Computed values

With RPBE//rev-vdW-DF2, we obtain for the surface reaction CH<sub>3</sub>NC(CH<sub>3</sub>)NCH<sub>2</sub>_ads → CH<sub>3</sub>CNCH<sub>2</sub>_ads + CH<sub>3</sub>N_ads at the Ni/Si-terminated (111) surface of NiSi (remark: not checked against measurements) a ΔE<sub>rxn</sub> (species adsorbed separately) of -0.09 eV.
With rev-vdW-DF2, we obtain for the bond-breaking step that turns adsorbed AlCl3F into adsorbed AlCl2F plus chlorine adatom on Al/Ir-terminated IrAl(110) (remark: this method puts whole depositions too far uphill) a ΔE<sub>rxn</sub> (species adsorbed separately) of -0.47 eV.
With rev-vdW-DF2, we obtain for the surface dissociation step SiHN(CH<sub>3</sub>)<sub>2</sub>* + * → SiN(CH<sub>3</sub>)<sub>2</sub>* + H* on Co/Si-terminated CoSi(100) (remark: not checked against measurements) a ΔE<sub>rxn</sub> (species adsorbed separately) of 0.36 eV.
Calculations on the etch step (*Ge)SiF3 + F(g) → *Ge• + SiF4(g) (F• breaking the last Si-Ge back bond, from the Si side; once the site has reacted with 2 F2; Ge in place of three of the site's Si neighbours) on (2×1) Si(100) with F on every dimer atom, one each (cell area 1.18 nm²) with r2SCAN+rVV10 (remark: not checked against measurements) yield a net reaction energy including product desorption, relative to the separated reactants of -4.32 eV, a ΔE from separated reactants to adsorbed products, prior to desorption of -4.85 eV and an E<sub>des</sub> of the gaseous product of 0.53 eV.
With RPBE//rev-vdW-DF2, we obtain for the H-transfer step from adsorbed CH<sub>2</sub>CHCCH<sub>2</sub> to the Ir(211) surface, CH<sub>2</sub>CHCCH<sub>2</sub>* → CH<sub>2</sub>CHCCH* + H* (remark: not checked against measurements) a ΔE<sub>rxn</sub> (species adsorbed separately) of -0.20 eV.
Calculations on the bond-breaking step RuO<sub>3</sub>* → RuO<sub>2</sub>* + O* on carbon-precovered ruthenium (0001), 3.9 C nm⁻² (A = 1.02 nm²) with optB88-vdW//rev-vdW-DF2 (remark: this method puts whole depositions too far uphill; the layer rearranges into a higher form than its reference, and a lower one may exist; an adsorbed state may be short-lived; the search may have missed a lower arrangement of the layer) yield a ΔE<sub>rxn</sub> (species adsorbed separately) of -0.67 eV.
With optB88-vdW//rev-vdW-DF2, we obtain for the reaction Mo(N(CH3)2)2* + H* → Mo(N(CH3)2)* + HN(CH3)2* on Si-terminated Mo3Si(110) (remark: this method puts whole depositions too far uphill) a ΔE<sub>rxn</sub> (species adsorbed separately) of 0.06 eV.
Calculations on the reaction cyclo[CH(SiI3)CHCHCHCH]* → cyclo[CH(SiI2)CHCHCHCH]* + I* on Si-terminated C49-TiSi2(021) (axes a < c < b) with r2SCAN+rVV10//rev-vdW-DF2 (remark: not checked against measurements) yield a ΔE<sub>rxn</sub> (species adsorbed separately) of -1.09 eV.